First-principles data

At the DFT (PBEsol) level, intermetallic La2Cu2Sn (space group Immm, No. 71) (remark: without LO-TO splitting) shows a highest phonon wavenumber at q = 0 (without LO–TO splitting) of 169 cm-1.